First-principles data

Hf-Rh-Ru compound Hf5RhRu4 in P4/mmm, under biaxial strain of +2% in the (001) plane; hybrid DFT (HSE06); calculated band gap: 0.00 eV
beryllium tin lead arsenide Be2SnPbAs4 in I-4; HSE12s; calculated band gap: 0.57 eV
La4SeS3O4 in Cm, at 4 GPa; HSE06@PBE; calculated band gap: 2.13 eV
titanium cobalt silicide Ti3Co2Si3 in Cmcm, +2.4% uniaxial deformation along [010]; SCAN; calculated band gap: 0.00 eV
TiPSe in Immm; PBEsol+DMFT; calculated band gap: 0.00 eV
tantalum rhenium telluride Ta4ReTe10 in Cm, (001) in-plane biaxial strain of +2%, no out-of-plane cell relaxation; hybrid DFT (HSE06); calculated band gap: 0.00 eV
ordered Sc0.75Al0.25N in C2/m; optB88-vdW; calculated band gap: 0.37 eV
hafnium titanium selenide Hf2TiSe6 in C2/m, +1% [010] uniaxial strain, lateral dimensions fixed; HSE06+D3; calculated band gap: 0.70 eV
SrAg2BiF8 in P-1; DFT-PBEsol; calculated band gap: 0.00 eV
ε-tricobalt nitride, spin-paired calculation; DFT-PBEsol; calculated band gap: 0.00 eV
calcium ferrite-type CaAl2O4 in Pnma, -1.5% biaxial strain in the (001) plane; DFT (r2SCAN); calculated band gap: 5.32 eV
chromium iridium germanide CrIr2Ge in Fm-3m; DFT (r2SCAN); calculated band gap: 0.00 eV